DFT results

Formula & Case & Method & Remark & Initial-state C 1s XPS shift produced by the defect at a single atomic site 1.9 Å from its center [eV] & Initial-state C 1s XPS shift produced by the defect at a single atomic site 2.0 Å from its center [eV] & Initial-state C 1s XPS shift produced by the defect at a single atomic site 2.3 Å from its center [eV] & Initial-state C 1s XPS shift produced by the defect at a single atomic site 2.4 Å from its center [eV] & Initial-state Si 2p XPS shift produced by the defect at a single atomic site 2.8 Å from its center [eV] & Mean initial-state Si 2p core-electron binding energy shift (ΔCEBE) induced by the defect on 3 atoms lying 2.9 Å from its centre [eV] \\
\hline
SiO$_{2}$ on the (0001) and (000-1) surfaces of 4H-SiC & Si vacancy with added 2 H (charge 0; 3.0 Å into the 4H-SiC from the interface at the Si face (0001) of 4H-SiC; nearest its centre are H at 0.9 Å, H at 0.9 Å and C at 1.9 Å) in a stack & PBEsol on HSE06 geometries & atoms' shifts narrowly missed their lab check; one small model of the interface & -0.27 & -0.33 & 0.37 & 0.33 & -0.07 & -0.07 \\